Crystal	Symmetry	Functional	Remark	Formation energy [eV/atom]
cubic Co7Cu	Fm-3m	revTPSS	doubtful: it includes the strain energy of another functional's geometry	0.08